DFT results

compound	space group	system	functional	remark	result
MgZn4S3Se2	R3m	-	PBEsol	-	lowest optical phonon at the zone centre (negative if imaginary) 38.34 cm⁻¹; mean electronic relative permittivity 6.105; mean lattice thermal conductivity at 300 K 10.21 W/(m K); lattice thermal conductivity across the c axis at 300 K 11.65 W/(m K); mean lattice thermal conductivity at 300 K with a single isotope of each element 10.77 W/(m K); long-wavelength refractive index (mean over directions) 2.471
AsCl2Br	P1, #1	P = 8 GPa	rVV10	-	lowest optical phonon at the zone centre (negative if imaginary) 72.34 cm⁻¹
Rb4SSe	P4/mmm	-0.5% biaxial strain in the (001) plane	HSE03+SOC	-	lowest optical phonon at the zone centre (negative if imaginary) 46.22 cm⁻¹
Pt3Mn	Pm-3m, #221	same cell size and shape as MnFe3	MACE-MPA-0 (machine-learned potential)	-	lowest optical phonon at the zone centre (negative if imaginary) 209.7 cm⁻¹
Ni3Sb	Pm-3m	-	SevenNet-0 (machine-learned potential)	-	lowest optical phonon at the zone centre (negative if imaginary) 106.8 cm⁻¹
In2Al3As4P	R3m	-	PET-OMAD-S (machine-learned potential)	-	lowest optical phonon at the zone centre (negative if imaginary) 33.77 cm⁻¹; mean lattice thermal conductivity at 300 K 15.72 W/(m K); lattice thermal conductivity across the c axis at 300 K 18.89 W/(m K); lattice thermal conductivity along the c axis at 300 K 9.396 W/(m K); mean lattice thermal conductivity at 300 K with a single isotope of each element 15.74 W/(m K)
ordered IrGa0.5Al0.5	P4/mmm, #123	-	optB88-vdW	-	lowest optical phonon at the zone centre (negative if imaginary) 77.28 cm⁻¹
In3NaP2S2	P-4m2, #115	-	PET-OMAD-S (machine-learned potential)	-	lowest optical phonon at the zone centre (negative if imaginary) 46.22 cm⁻¹
ZnCoSr2O2Se2	P3m1, #156	-	PBEsol	not the ground state	lowest optical phonon at the zone centre (negative if imaginary) 57.54 cm⁻¹
Pd3Se2	R32, #155	P = 5 GPa	HSE06	-	lowest optical phonon at the zone centre (negative if imaginary) 122.6 cm⁻¹
CdSrAsI	R-3m, #166	-	LDA	-	lowest optical phonon at the zone centre (negative if imaginary) 29.50 cm⁻¹
PtMo3Ti4	Pmmm, #47	-	PBEsol	-	lowest optical phonon at the zone centre (negative if imaginary) 96.34 cm⁻¹; electron-phonon coupling constant λ 0.655; electrons' mean free path at 300 K 3.599 nm
AlGa4N2As3	R3m, #160	-	r²SCAN	-	lowest optical phonon at the zone centre (negative if imaginary) 49.83 cm⁻¹
GaAlAsSb	P3m1	-	LDA	-	lowest optical phonon at the zone centre (negative if imaginary) 50.29 cm⁻¹
W5Ti3	Cmmm, #65	-	PBEsol	-	lowest optical phonon at the zone centre (negative if imaginary) 112.1 cm⁻¹; electron-phonon coupling constant λ 0.756; electrons' mean free path at 300 K 3.699 nm
InCaGeH	P3m1, #156	-	HISS	-	lowest optical phonon at the zone centre (negative if imaginary) 118.1 cm⁻¹
HgMg2O3	P42/mmc, #131	-	PBEsol	-	lowest optical phonon at the zone centre (negative if imaginary) -46.54 cm⁻¹
Mg3Sc4Hf	P4/mmm	-	PBEsol	-	lowest optical phonon at the zone centre (negative if imaginary) 62.90 cm⁻¹; resistivity from phonons at 300 K (in the basal plane) 34.48 μΩ cm; resistivity from phonons at 300 K (along c) 116.3 μΩ cm; electron-phonon coupling constant λ 0.363; electrons' mean free path at 300 K 4.589 nm
Pb3Pt5	Cmmm, #65	-	PET-OMat-S (machine-learned potential)	doubtful: it relaxed to a cell whose proportions differ from the given one's by over 8%	lowest optical phonon at the zone centre (negative if imaginary) -28.95 cm⁻¹
Ta2Co	I4/mcm	-	EAM (force field)	-	lowest optical phonon at the zone centre (negative if imaginary) 68.19 cm⁻¹
Ruddlesden-Popper barium orthostannate	-	shear strain of +4.5% between the [001] and [100] directions	CHGNet 0.3.0 (machine-learned potential)	-	lowest optical phonon at the zone centre (negative if imaginary) 77.43 cm⁻¹
Zr6NiGa2	P-62m	at 2 GPa	r²SCAN	-	lowest optical phonon at the zone centre (negative if imaginary) 109.4 cm⁻¹
ordered Cd0.2Zn0.8S0.8Te0.2	R3m, #160	-	r²SCAN	-	lowest optical phonon at the zone centre (negative if imaginary) 33.99 cm⁻¹; lattice thermal conductivity across the c axis at 300 K 9.476 W/(m K)
iridium oxide	P42/mnm, #136	shear strain of +2.25% between the [100] and [001] directions	PBEsol	-	lowest optical phonon at the zone centre (negative if imaginary) 176.9 cm⁻¹